| Compound | Space group | Theory | Remark | Result |
|---|---|---|---|---|
| GeV4Te4S4 | F-43m | DFT-HSE06 | - | calculated smallest direct gap 0.27 eV |
| O6RuY3 | R-3, No. 148 | DFT-HSE06 | - | calculated smallest direct gap 2.21 eV |
| Er3PrS6 | P21/m, No. 11 | DFT-HSE06 | 4f levels left out | calculated smallest direct gap 1.78 eV |
| GeHf3O8 | I-42m, No. 121 | DFT-HSE06 | - | calculated smallest direct gap 6.57 eV; density 9.44 g/cm^3; energy relative to the most stable decomposition products 16 meV atom⁻¹ |
| AsSe2Te | P1, No. 1 | DFT-HSE06 | - | calculated smallest direct gap 1.81 eV |
| Ba3In2O9W | P-3m1, No. 164 | DFT-HSE06 | - | calculated smallest direct gap 3.86 eV |
| Cs2Ge3O9Ti | P63/m, No. 176 | DFT-HSE06 | - | calculated smallest direct gap 5.02 eV; density 4.75 g/cm^3; energy relative to the most stable decomposition products -17 meV atom⁻¹ |
| Y2WO6 | P212121 | DFT-HSE06 | - | calculated smallest direct gap 4.85 eV |
| AsBrTe | C2/m, No. 12 | DFT-HSE06 | - | calculated smallest direct gap 1.52 eV |
| chalcopyrite As2MgSn | - | DFT-HSE06 | - | calculated smallest direct gap 1.24 eV; calculated energy gap including spin-orbit interaction 1.16 eV |
| BaCaSi | Pnma, No. 62 | DFT-HSE06 | - | calculated smallest direct gap 0.64 eV |
| cubic rubidium lead trichloride | - | DFT-HSE06 | - | calculated smallest direct gap 2.76 eV |